Simulation summary

r2SCAN+rVV10 run on Sb substituting for Si at the coincidence interface of C54 TiSi2(001) with two sheets of graphene, one solute atom per 0.59 nm², matched at 1:4 surface cells, rotated by 0.1°, graphene strained by -2.8% and -3.4%, with a the shortest axis and c the longest (remark: not checked against measurements; an idealized interface, with no sites tried inside the graphene; the fracture surfaces are metastable) finished: free-surface segregation energy from a substitutional site in bulk TiSi2 (negative if bound) (solute on the graphene fracture surface) = 2.48 eV